As vacancy near the Al2O3/In-terminated InAs(001) interface, 2.0 Å into the InAs from interface 1, its upper cation-terminated (001) face against Al2O3 | HISS (remark: one site in one model; a metastable level in HSE06; includes a wider rearrangement of the stack; the defect moves or rebonds away from this site; the same calculation in HSE06 missed its lab check) | (+3/+2) charge transition level above the VBM of InAs 0.54 eV